Calculated properties

| formula | symmetry | case | theory | nearest-neighbor distance of Na at the dislocation core, charge state +1 [angstrom] | net atomic charge of Na at the dislocation core from Löwdin population analysis, charge state +1 [e] | core-centre distance of the minimum-energy site, charge +1 [angstrom] | excess Voronoi cell volume in the defect-free core at its preferred segregation site (charge state +1) [%] |
|---|---|---|---|---|---|---|---|
| cadmium telluride CdTe | No. 216 | Na on Cd's site at the Cd core of the Frank partial of interstitial type, 1/3⟨111⟩ partial dislocation, line along ⟨110⟩, fault in the (111) plane, core configuration of lowest energy found, periodic images of the defect 18.5 Å apart along the line | r2SCAN | 3.05 | 0.66 | 0.9 | -5.1 |